Simulation summary

Q: What does DFT-r2SCAN give for MnPd5As (P4/mmm) (remark: not the ground state)?
A: The electronic DOS in a window of about ±0.4 eV centered on the Fermi energy is 0.345 states/eV per atom and the highest spin moment of any atom is 4.222 μ_B.